DFT results

r²SCAN+rVV10 predicts that AlCo3Ge2 [P6/mmm] (on the lattice of SnCo3Ge2) has an average DOS within approximately ±0.2 eV of the Fermi level of 0.684 states/eV per atom, a spin polarization ratio near the Fermi energy of -49.83 % and a highest spin magnetic moment among all atomic sites of 0.166 μB.
DFT-PBEsol predicts that Nb3Ta2Ti [P4/mmm] (uniaxial strain ∥ [110]: +3%, transverse dimensions constant) (remark: without LO-TO splitting) has an ω_max(Γ) of 202 cm-1.
DFT-PBEsol gives K4NaLi3S2Se2 [Fmm2] a polycrystalline shear modulus in the Voigt-Reuss-Hill approximation of 15.59 GPa, a Young's modulus (Voigt–Reuss–Hill average) of 39.13 GPa, a highest Γ-point phonon frequency of the simulation cell of 371.9 cm-1, an excess enthalpy over a mechanical mixture of P4mm K2Li2SSe and P4mm K2Na2SSe of 14.19 meV/atom, a Poisson's ratio νH in the Hill approximation of 0.255 and a speed of sound (longitudinal, polycrystalline) of 4.370 km/s.
HSE06+D3 gives H4Sn [C2/c] (at a pressure of 3 GPa) a theoretical band gap Eg of 4.87 eV.
SevenNet-0 (machine-learned potential) predicts that BaSr2SnO [P4/mmm] has an atomic volume of 29.8 Å^3/atom.
DFT (r2SCAN) predicts that LiNb3O8 [Cm] has a lowest ω_opt(Γ) (< 0 if imaginary) of 72.40 cm-1, an ε∞ (isotropic average) of 4.518 and a mean long-wavelength refractive index of 2.126.
vdW-DF3-opt2 predicts that Rb4SeTe [P4/mmm] (remark: without LO-TO splitting) has an ω_max(Γ) of 102 cm-1.
DFT (r2SCAN) gives MAX-phase CGaNb2 (ε_biax = -1.2% in the (11-20) plane) a theoretical band gap Eg of 0.00 eV.
MACE-MPA-0+D3(BJ) (machine-learned potential) gives Ga2S2Se3 [Cm] a highest Γ-point phonon frequency of the simulation cell of 315.9 cm-1.
hybrid DFT (HSE06) gives Ti6Si2C [P-62m] a lowest ω_opt(Γ) (< 0 if imaginary) of 203.5 cm-1.
DFT-PBEsol predicts that AlC2CsO6 [R-3] has a theoretical band gap Eg of 4.60 eV.
DFT-PBEsol predicts that C4TiV3 [Cmmm] (remark: without LO-TO splitting) has an ω_max(Γ) of 758 cm-1.
SCAN+rVV10 gives TiGeO4 [Cmmm] (at 5 GPa) a theoretical band gap Eg of 1.71 eV.
PET-OMAD-S (machine-learned potential) predicts that GaInS5Te [P1] has an atomic volume of 27.0 Å^3/atom.
N12 predicts that Al3CoY2 [Cm] has an average DOS within approximately ±0.2 eV of the Fermi level of 0.785 states/eV per atom.
hybrid DFT (HSE06) predicts that NbRu2Ta2W [Cmmm] (at a pressure of 10 GPa) has an average DOS within approximately ±0.2 eV of the Fermi level of 0.363 states/eV per atom.